Crystal & System & Theory & Remark & Interatomic distance across the newly formed H–C bond in the relaxed product [angstrom] \\
\hline
amorphous Si$_{3}$N$_{4}$ with 4.3×10¹⁴ cm⁻² NH$_{2}$ and 4.3×10¹⁴ cm⁻² NH & reaction N-H* + IMe → N* and (IMe·H)* (IMe = 1,3-dimethylimidazol-2-ylidene), 1.16 nm² periodic slab model & r²SCAN+rVV10 & its edge-sharing tetrahedra may be unusually reactive; one patch of a glass that a learned potential made; the slab has a lower form & 1.12 \\